{"compound": "SrCu₄Zn₄", "space_group": "I4/m", "method": "r2SCAN", "remark": "elastically unstable", "elastic constant (C16) [GPa]": -4.4}
{"compound": "Zr2PtCu", "space_group": "P21/m", "method": "r2SCAN", "elastic constant (C46) [GPa]": 4.7}
{"compound": "lithium orthoniobate (Li₃NbO₄)", "space_group": "Pmn2₁", "method": "r2SCAN", "elastic constant (C11) [GPa]": 121, "elastic constant (C12) [GPa]": 49.9, "elastic constant (C13) [GPa]": 50.6, "elastic constant (C22) [GPa]": 115, "elastic constant (C23) [GPa]": 49.5, "elastic constant (C33) [GPa]": 64.1}
{"compound": "Y₃AuGa₃", "space_group": "C2/m", "method": "r2SCAN", "elastic constant (C46) [GPa]": 5.5}